{"formula": "bare Mo(110) slab", "case": "surface Mo atom (bonded to 10 Mo, and to C and Si of the adsorbate; 0.2 Å above the adsorbate-free surface's top heavy atom) beside reacted SiMe2(NMe2)2 (split into C5H15N2Si (on Mo) and CH3 (on Mo)), adsorbate coverage of 0.89 per nm²", "xc": "PBEsol ΔSCF on r²SCAN+rVV10 geometries", "remark": "its lab check passed, but had no case like this; other products may be lower", "binding energy E_b of the molybdenum 3d5/2 level with respect to the Fermi energy after calibration to one experimental line [eV]": 227.76, "E_B(Mo 3d5/2) − E_B(substrate Mo 3d5/2) [eV]": -0.14}